Within r²SCAN, K3(CO3)F (R-3c) is found to have an E_above_hull of 3 meV/atom, a cohesive energy of 4.61 eV per atom and a crystallographic density D$_x$ of 2.55 g/cm^3.

Within r²SCAN, UCu$_5$Sn (P6$_3$/mmc) is found to have a 5s orbital population per Sn atom (occupied states) of 1.4, an occupied Sn 5s band center relative to the Fermi level of -8.05 eV, a 5p orbital population per Sn atom (occupied states) of 3.2 and an occupied Sn 5p band center relative to the Fermi level of -3.28 eV.

Mo2TeS3 (P3m1) was studied in r2SCAN+rVV10, where its electron DOS mass m$_{de}$ equals 1.9 m_0, its conduction-band effective DOS at 300 K equals 6.7e+19 per cm³, its splitting between the lowest and second-lowest conduction bands equals 0.85 eV, its effective mass (holes) equals 1.2 m_0, its hole density-of-states effective mass equals 1.4 m_0 and its valence-band effective DOS at 300 K equals 4.1e+19 per cm³.

Within r2SCAN+rVV10, Y$_3$RuBr$_3$ (P2$_1$/m) is found to have an absorption cross section per unit volume of a small sphere in water from 400 to 700 nm of 13 μm²/μm³ and an absorption cross section per unit volume of a small sphere in water from 700 to 1350 nm of 4.5 μm²/μm³.

Within r²SCAN, TlPtF6 (R-3) is found to have an electron DOS mass m$_{de}$ of 5.6 m_0, a conduction-band effective DOS at 300 K of 3.3e+20 per cm³, a splitting between the lowest and second-lowest conduction bands of 1.26 eV, an effective mass (holes) of 28 m_0, a hole density-of-states effective mass of 24 m_0 and a valence-band effective DOS at 300 K of 3e+21 per cm³.

Within r²SCAN, Sc3InS (Pm-3m) is found to have a 3d orbital population per Sc atom (occupied states) of 2.0, an occupied Sc 3d band center relative to the Fermi level of -2.16 eV, a 5s orbital population per In atom (occupied states) of 1.3, an occupied In 5s band center relative to the Fermi level of -5.71 eV, a 5p orbital population per In atom (occupied states) of 2.8 and an occupied In 5p band center relative to the Fermi level of -1.87 eV.

C$_{14}$H$_{13}$N$_3$O$_4$S$_2$ (P$\bar{1}$) was studied in r2SCAN+rVV10, where its electron effective mass at 9° from [1$\bar{1}$0] equals 1.6 m_0, its electron effective mass at 16° from [110] equals 8.3 m_0 and its effective mass of electrons at an angle of 17° to the normal of the ab plane equals 9.7 m_0.

Within r2SCAN+rVV10, C10H8CoN14 (C2/c) is found to have an electron DOS mass m$_{de}$ of 18 m_0, a conduction-band effective DOS at 300 K of 1.9e+21 per cm³, an energy distance to the next-lowest conduction band with the same spin orientation of 0.38 eV, an effective mass (holes) of 41 m_0, an effective hole mass in the layer plane of 40 m_0 and a hole density-of-states effective mass of 11 m_0.

Within r²SCAN, CsCuScS$_3$ (Cmcm) is found to have a N(E$_F$) of 0.49 per eV per atom.

Within r²SCAN, HfMnRuPt (F$\bar{4}$3m) is found to have a ΔE$_f$ of -0.73 eV per atom.

Rh4AgIn5 (P4/mmm) was studied in r²SCAN, where its shortest Rh–In bond length equals 2.77 Å and its shortest Ag–In bond length equals 2.99 Å.

Within r²SCAN, Ca$_2$PdCu (P2$_1$/m) is found to have an absorption cross section per unit volume of a small sphere in water from 400 to 700 nm of 31 μm²/μm³ and an absorption cross section per unit volume of a small sphere in water from 700 to 1350 nm of 7.1 μm²/μm³.